DFT results

| Crystal | Space group | System | Functional | Result |
|---|---|---|---|---|
| Fr2ThI6 | No. 164 | - | HSE06 hybrid DFT | mean atomic volume 52 Å^3/atom |
| In3Ga5As8 | Fmm2 | Ge substituting for As (next to 4 Ga), 1 in 16 | HSE06 hybrid DFT | calculated max. energy gap near EF 0.602 eV; calculated gap between the highest occupied and lowest unoccupied levels 0.000 eV |
| Fe4Co3 | R-3m | - | r2SCAN meta-GGA | formation energy -0.2 eV/atom |
| Ba2BiTaO6 | R-3 | Mg substituting for Bi, 1 in 4 | MACE-MPA-0 (machine-learned potential) | substitution energy E_sub -3.0 eV |
| Sc3ZrO | No. 8 | - | GGA-PBEsol | θD from the mean sound velocity 418.5 K |
| Ag3CuAl2 | No. 156 | Zn on the Al site (Zn_Al) (site 2 of 2), sublattice concentration 1/8 | PET-OMat-S (machine-learned potential) | substitution energy E_sub 0.0 eV |
| La2Rh3AuSb4 | P-4m2 | neutral Au-on-Sb antisite (site 3 of 3), 30-atom cell | HSE06 hybrid DFT | density of electronic states g(E) within roughly 0.4 eV on either side of the Fermi level 0.384 states/eV per atom |
| W2NiB2 | No. 71 | S on the B site (S_B), sublattice concentration 1/14 | HSE06 hybrid DFT | density of electronic states g(E) within roughly 0.4 eV on either side of the Fermi level 0.249 states/eV per atom |
| Y8As3PS4 | No. 166 | neutral S vacancy (V_S) (site 2 of 2), 32-atom host supercell, chemical potentials taken from the elemental phases | r2SCAN meta-GGA | defect formation enthalpy ΔHf 4.9 eV |
| IrCo2NiGa4 | No. 166 | (11-20)-oriented surface, 8.2 Å slab | GGA-PBEsol | electron work function 5.0 eV |
| Pd2AuBi4 | R-3m | - | GGA-PBEsol | wavenumber of the lowest-lying optical phonon at the Brillouin zone centre (negative if imaginary) 45.88 1/cm |
| Mn3Ni2 | P4/mmm | - | r2SCAN+rVV10 | density of electronic states g(E) within roughly 0.2 eV on either side of the Fermi level 0.484 states/eV per atom; electron spin polarization in an energy window around EF -34.93 %; maximum spin magnetic moment on a single atom 3.831 μ_B |
| MgLa2MoO6 | No. 148 | neutral Mg on the La site (Mg_La), 30-site supercell | r2SCAN meta-GGA | average outward displacement of the defect's nearest neighbors -0.276 angstrom; greatest distance moved by any host atom 0.396 angstrom |
| SiO2 | No. 12 | C on the O site (C_O) (site 8 of 8), sublattice concentration 1/24 | r2SCAN meta-GGA | total spin moment ms of the cell 2 μ_B; maximum spin magnetic moment on a single atom 1.032 μ_B |
| InSn2 | - | (001)-oriented film, thickness ~7 Å, Sb replacing the outermost Sn atoms | GGA-PBEsol | electron work function 4.5 eV |
| ZrTaIr2Si2 | No. 11 | Sc on the Ta site (Sc_Ta), sublattice concentration 1/4 | OFR2 | density of electronic states g(E) within roughly 0.4 eV on either side of the Fermi level 0.486 states/eV per atom |